First-principles data

Task: estimate the DD-r2SCAN result for a defect pair of the H interstitial and a Li dopant on a Ga site (H_i–Li_Ga) in beta-Ga2O3 (C2/m) (on the Ga site with 4 O neighbours at a mean 1.84 Å, net spin 2 μB at charge +1 and 1 μB at charge 0).
Answer: transition level above valence band (+1/0) 1.84 eV and transition level below conduction band (+1/0) 3.71 eV

Task: estimate the DD-r2SCAN result for an Y dopant on an Al site (Y_Al) in AlN (net spin 1 μB at charge +1 and 0 μB at charge 0).
Answer: transition level above valence band (+1/0) 0.61 eV and transition level below conduction band (+1/0) 6.04 eV